First-principles data

According to r²SCAN, a suspended (111)-oriented film, 3.99 nm in thickness, of cobalt disilicide (Fm3̄m) (slab of 39 atomic layers cleaved to leave Si 0.77 Å above the underlying Co plane on each face) has a density of states at the Fermi level of 0.391 states/(eV atom). According to GGA-PBEsol, a suspended (100)-oriented film, 1.27 nm in thickness, of cobalt aluminide (Pm3̄m) (9 atomic layers, symmetric Al termination) has a density of states at the Fermi level of 0.494 states/(eV atom). According to RPBE on rescaled r²SCAN geometries, a freestanding nanowire (growth direction [010], diameter 0.43 nm) of nickel monosilicide (Pnma) (Ni₂Si₂ per period, 4 atoms in total) has a density of states at the Fermi level (broadened, with the Fermi level inside its gap) of 0.0234 states/(eV atom). At the PBEsol + non-self-consistent spin-orbit coupling on rescaled r²SCAN geometries level, a suspended (112̄0)-oriented film, 0.73 nm in thickness, of tungsten carbide (P6̄m2) (5-layer slab) (remark: functionals differ widely on its moments) shows a density of states at the Fermi level of 0.453 states/(eV atom). According to RPBE on rescaled r²SCAN geometries, a freestanding nanowire (growth direction [001], diameter 0.96 nm) of copper dialuminide (I4/mcm) (Al₁₆Cu₈ per period, 24 atoms in total) (remark: partly reconstructed from the ideal cut) has a density of states at the Fermi level of 0.357 states/(eV atom). According to LDA on PBEsol geometries, N atoms dispersed at random in the lattice interstices of tungsten (Im3̄m) (defect-to-lattice-site ratio 6.0:100) has a density of states at the Fermi level of 0.53 states/(eV atom). At the r²SCAN on PBEsol geometries level, vacancies created by randomly removing Si atoms in tungsten disilicide (I4/mmm) (c = 12.2/100 per lattice site, or 18% relative to Si sites only) (remark: a cell changed shape, which a film might not allow) shows a density of states at the Fermi level of 0.43 states/(eV atom). According to r²SCAN, a free-standing 0.62 nm thick (111) film of NiSi2 (Fm-3m) (6 atomic layers, both faces Si-terminated and cut 0.78 Å above the next Ni layer, with 8 Cl atoms/nm² adsorbed in an ordered layer on the top face) has a density of states at the Fermi level (per atom of the conductor) of 0.528 states/(eV atom). At the LDA on PBEsol geometries level, antisite mixing between the sublattices of YAl₂ (Fd3̄m) (LRO parameter 0.01, ordered = 1, random = 0) (remark: the lattice partly rebuilt itself on relaxing; a cell changed shape, which a film might not allow) shows a density of states at the Fermi level of 0.61 states/(eV atom) and an energy above the perfect crystal of 0.273 eV/atom. According to PBEsol on rescaled r²SCAN geometries, a suspended (110)-oriented film, 1.9 nm in thickness, of ruthenium aluminide (Pm3̄m) (9 atomic layers thick, top surface covered by an ordered hydrogen overlayer at 7.9 atoms nm⁻²) (remark: a slightly lower magnetic state may exist) has a density of states at the Fermi level (per atom of the conductor) of 0.872 states/(eV atom). At the PBEsol on rescaled r²SCAN geometries level, a freestanding nanowire (growth direction [21̄1̄0], diameter 0.63 nm) of osmium (P6₃/mmc) (periodic cell containing 6 atoms) shows a density of states at the Fermi level of 1.33 states/(eV atom). According to GGA-PBEsol, antisite disorder in Al3Ir (P63/mmc) (long-range order parameter 0.00, where 1 is ordered and 0 random) (remark: the perfect host distorts too; the lattice partly rebuilt itself on relaxing; a cell changed shape, which a film might not allow; not fully relaxed) has a density of states at the Fermi level of 0.30 states/(eV atom) and an energy above the perfect crystal of 0.219 eV/atom. According to RPBE on rescaled PBEsol geometries, a freestanding nanowire (growth direction [110], diameter 1.95 nm) of platinum (Fm3̄m) (periodic cell containing 55 atoms) has a density of states at the Fermi level of 2.12 states/(eV atom). At the r²SCAN on rescaled PBEsol geometries level, a free-standing 1.4 nm thick (111) film of Co (Fm-3m) (7 atomic layers) shows a density of states at the Fermi level of 0.668 states/(eV atom). According to RPBE on rescaled r²SCAN geometries, a freestanding nanowire (growth direction [111], diameter 0.57 nm) of copper (Fm3̄m) (periodic cell containing 14 atoms) has a density of states at the Fermi level of 0.432 states/(eV atom). At the RPBE on rescaled r²SCAN geometries level, a suspended (100)-oriented film, 0.62 nm in thickness, of elemental silver (Fm3̄m) (3-layer slab) shows a density of states at the Fermi level of 0.330 states/(eV atom).